Calculations on the reaction GeCl2(g) + H* → GeHCl2* (insertion in a surface bond) at a surface Si atom on H-covered Si(110) (A = 1.25 nm² per surface cell) with r2SCAN+rVV10 yield a Ge-Si internuclear distance across the new bond in the optimized product structure of 2.41 Å and a Ge-H internuclear distance across the new bond in the optimized product structure of 1.52 Å.